Computed values

DFT-PBE predicts that V₂O(PO₄) [Fddd, no. 70] has a V/N of 11.4 Å³/atom.